DFT results

* wurtzite OZn (space group P6_3mc, #186), Zn vacancy, charge -1, spin 1/2, about Cs symmetry, nucleus: Zn with 4 O at 1.92 to 2.01 Å, 2.01 Å from the atom with the most spin: hybrid DFT (HSE06) (remark: the isotropic part lacks core polarization) principal ⁶⁷Zn hyperfine value (smallest in size) -13.3 MHz, principal ⁶⁷Zn hyperfine value (middle in size) -19.3 MHz, principal ⁶⁷Zn hyperfine value (largest in size) -20.4 MHz
* InGaZnO4 (space group P2/m), Al on Ga's site next to N on O's site, Ga and Zn ordered in rows, charge +2, spin 1/2, on the O site with 2 Ga and 2 Zn at a mean 1.99 Å, about Cs symmetry, nucleus: Zn with 3 O at 1.97 to 1.98 Å and 1 N at 2.12 Å, 2.12 Å from the atom with the most spin, mean of 2 alike: hybrid DFT (HSE06) (remark: the isotropic part lacks core polarization) principal ⁶⁷Zn hyperfine value (smallest in size) 13.6 MHz, principal ⁶⁷Zn hyperfine value (middle in size) 14.6 MHz, principal ⁶⁷Zn hyperfine value (largest in size) 28.0 MHz